Calculated properties

Within transition-state theory on RPBE//r²SCAN+rVV10, the etch step (*Ge)(*GeH)(*Si)Si(OH) + HF(g) + H2O(g) → (*GeH)(*Si)SiF(OH) + *GeH + H2O(g) (HF breaking the Si-Ge back bond, with H2O as the proton's relay) on Si0.5Ge0.5(100), with OH on each dimer's Si and H on its Ge, on alternate sides of the row (at the Si that starts bonded to O at 1.66, Si at 2.36, Ge at 2.39 and Ge at 2.47 Å, whose 2.39 Å bond breaks, 1.22 nm² cell) (remark: r2SCAN+rVV10 missed its lab check on barriers; one random arrangement of the alloy) is found to have a common logarithm of the rate coefficient in s⁻¹ for crossing the barrier from the adsorbed state at 25 °C of -20.3.
O-deficient site (V_O) with added H close to the a-HfO2/a-InGaZnO4 interface (6.3 Å into the a-InGaZnO4 from interface 1) was studied in HISS (remark: one site in one model; a metastable level in HSE06; the glass itself may hold the carrier; the passivant doesn't stay bonded at the defect; includes a wider rearrangement of the stack; its depth differs with its charge; the same calculation in HSE06 missed its lab check), where its Et − Ev (+3/+2), a-InGaZnO4 equals 3.50 eV.
An O atom (bonded to 2 In and 2 Ga; 2.68 Å from the defect) at an O vacancy holding one H (charge -1; as H on metal; the missing O was bonded to 3 Ga; nearest metals Ga at 1.9 Å, Ga at 2.2 Å, Ga at 2.5 Å, Ga at 2.5 Å and Ga at 2.9 Å) in In-Ga-O in the amorphous phase (In:Ga at. ratio 1:2) was studied in r2SCAN meta-GGA (remark: such values missed their lab check; a learned potential made the glass; metals trap two of the electrons, and in HSE06 such forms are almost never as stable as charge +1; includes a lasting rearrangement of the glass), where its ¹⁷O quadrupolar coupling constant C_Q equals -1.94 MHz and its electric field gradient asymmetry parameter equals 0.40.
A vacancy on the zirconium sublattice in zircon (ZrSiO4) (total magnetic moment 1 μB for q = -1 and 0 μB for q = -2) was studied in HISS (remark: one charge is never the lowest (negative U); such values missed their lab check), where its lattice relaxation energy in charge state -1, starting from the relaxed structure of charge state -2 equals 1.62 eV, its Huang–Rhys factor in charge state -1, starting from the geometry of charge state -2 equals 32, its ħΩ (charge -1, -1/-2 configuration coordinate) equals 45 meV, its lattice relaxation energy in charge state -2, starting from the relaxed structure of charge state -1 equals 1.69 eV, its Huang–Rhys factor in charge state -2, starting from the geometry of charge state -1 equals 29 and its ħΩ (charge -2, -1/-2 configuration coordinate) equals 54 meV.